According to DFT-HSE06, ordered Hf<sub>0.75</sub>Zr<sub>0.25</sub>O<sub>2</sub> [I-42m, #121] has a theoretical band gap E<sub>g</sub> of 6.08 eV.